According to HSE06, an N vacancy near the interface of Si3N4 on the polar faces of Al0.25Ga0.75N (1.8 Å into the amorphous Si3N4 from interface 2, the N face, (000-1), of Al0.25Ga0.75N against Si3N4, at a site bonded to 3 Si) (remark: one site in one model; a metastable level; the carrier is trapped on other atoms nearby; this method missed its lab check) has an ε_vert(0→-1) − E_VBM(Al0.25Ga0.75N) of 2.79 eV, a lattice relaxation energy following the vertical 0 → -1 transition of 0.99 eV, an ε_vert(-1→0) − E_VBM(Al0.25Ga0.75N) of 1.07 eV, a lattice relaxation energy following the vertical -1 → 0 transition of 0.72 eV and a ΔQ between the relaxed geometries of charge states 0 and -1 of 1.7 amu^½ Å.

At the HSE06 level, O vacancy close to the Al0.25Ga0.75N(0001)/Al2O3 interface (3.6 Å into the amorphous Al2O3 from interface 1, the Ga face, (0001), of Al0.25Ga0.75N against Al2O3, at a site bonded to 3 Al) (remark: one site in one model; a metastable level; includes a wider rearrangement of the stack; not converged with the cell's size; this method missed its lab check; includes rebonding) shows an ε_vert(0→+1) − E_VBM(Al0.25Ga0.75N) of 1.25 eV, a lattice relaxation energy following the vertical 0 → +1 transition of 1.77 eV and a ΔQ between the relaxed geometries of charge states +1 and 0 of 11.4 amu^½ Å.